{"formula": "K2TlSmI6", "sg": "R3", "xc": "r2SCAN+rVV10", "nearest neighbours (Sm–I) [Å]": 3.07, "nearest neighbours (Tl–I) [Å]": 3.38, "nearest neighbours (K–I) [Å]": 3.45}